DFT results

Q: What does MACE-MPA-0 (machine-learned potential) give for hafnium zirconium titanium selenide (Hf2Zr2TiSe10) (space group R3m)?
A: The single-crystal elastic constant C44 is 21.52 GPa, the Poisson's ratio ν_H in the Hill approximation is 0.290, the longitudinal sound speed in the polycrystalline material is 4.466 km/s, the aggregate shear-wave velocity V_S is 2.427 km/s and the θ_D from elastic constants is 289.3 K.

Q: What does QSGW give for AlInPAs (space group P3m1)?
A: The calculated E_g is 1.93 eV.

Task: estimate the DFT-r2SCAN result for PbCd2Se2Te (space group Immm).
Answer: volume per atom 27.1 Å3/atom

Q: What does PBEsol+DMFT give for La2NiGa10 intermetallic (space group I4/mmm) (biaxial ε_∥ = +1%, (100) plane)?
A: The calculated E_g is 0.00 eV.

Q: What does GW (G₀W₀@r²SCAN) give for ScBN2 (space group P3m1)?
A: The calculated E_g is 3.03 eV.

Q: What does DFT-r2SCAN give for BaPtO3 (space group Cmcm)?
A: The calculated E_g is 0.98 eV.

Task: estimate the DFT-r2SCAN result for Hg3PI3 (space group Pm).
Answer: average nearest-neighbor distance at the 4-coordinate P site 2.458 Å

Task: estimate the DFT (LDA) result for TaHfSi2C4 (space group P3m1) (remark: doubtful: it includes the strain energy of another functional's geometry).
Answer: formation energy -0.04 eV atom⁻¹

Task: estimate the DFT-r2SCAN result for La5ZnPb3 (space group P63/mcm).
Answer: calculated E_g 0.00 eV

Q: What does r²SCAN+rVV10 give for MoNb2S2Se4 (space group P3m1)?
A: The density of states within about 0.2 eV of the Fermi energy is 0.574 states/eV per atom.

Task: estimate the DFT-PBEsol result for sodium silver phosphide (Na2AgP) (space group Cmcm) (remark: doubtful).
Answer: CBM effective mass 0.25 m₀

Q: What does DFT-PBEsol give for Bi2AsSeCl (space group I-4m2) (at 2 GPa)?
A: The volume per atom is 26.0 Å3/atom.

Q: What does r²SCAN+D3(BJ) give for hafnium zirconium tin telluride (HfZrSnTe6) (space group R-3)?
A: The volume per atom is 31.8 Å3/atom.

Q: What does DFT-HSE06 give for Sc2Ni9Ga intermetallic (space group P4/mmm) (biaxial ε_∥ = +2.4%, (001) plane) (remark: doubtful: the cells may be in different spin or electronic states, so their differences needn't come from the stated change)?
A: The net magnetization is 0.23 μB per atom.

Task: estimate the DFT-HSE06 result for silver aluminum bismuth selenide (AgAl3Bi2Se2) (space group P-4m2) (at 2 GPa).
Answer: unit-cell parameter a 4.240 Å, unit-cell edge length c 12.15 Å, mass per unit volume 5.812 g/cc, average nearest-neighbor distance 2.565 Å, shortest Al–neighbor distance in the first coordination shell 2.470 Å and longest Al bond length in the first coordination shell 2.671 Å

Q: What does DFT-PBEsol give for Ge2Si7C (space group R3m)?
A: The volume per atom is 18.7 Å3/atom.

Task: estimate the DFT-HSE06 result for AlCu2BSe4 (space group I-4).
Answer: formation energy -0.52 eV atom⁻¹

Q: What does PET-OMat-S (machine-learned potential) give for HfMnAu6 intermetallic (space group C2/m)?
A: The volume per atom is 17.8 Å3/atom.

Task: estimate the SevenNet-l3i5 (machine-learned potential) result for Zr2TiCo3Cu6 intermetallic (space group Cmmm).
Answer: formation energy -0.15 eV atom⁻¹

Q: What does mBEEF give for BiGaSe2Te (space group P3m1)?
A: The calculated E_g is 0.00 eV.

Measurements on CdS (greenockite, P63mc) find a bulk modulus of 62.7 GPa (single crystal, 298 K, adiabatic).
Q: What does DFT-r2SCAN give for zinc-blende CdS (space group F-43m)?
A: The bulk modulus B is 60 GPa.

Task: estimate the DFT-PBEsol result for ordered Ge0.5Si0.5O2 (space group I41md).
Answer: volume per atom 8.6 Å3/atom

Experiment gives unstrained ZnSe (wurtzite, P63mc) a band gap of 2.8 eV (300 K, direct).
Task: estimate the DFT-HSE06 result for wurtzite ZnSe (space group P63mc) (-1.5% uniaxial strain along [1-100]).
Answer: calculated E_g 2.34 eV

Q: What does DFT-HSE06 give for NbMo5 intermetallic (space group Cmmm)?
A: The formation energy is -0.06 eV atom⁻¹.